Simulation summary

According to DFT-LDA, LaSc2S4I (space group P4/mmm) has a conduction-band effective mass of 0.71 m₀. According to DFT-LDA, HfSn2SiO8 (space group Cmm2) (-1.5% uniaxial strain along [010]) has a conduction-band effective mass of 0.32 m₀.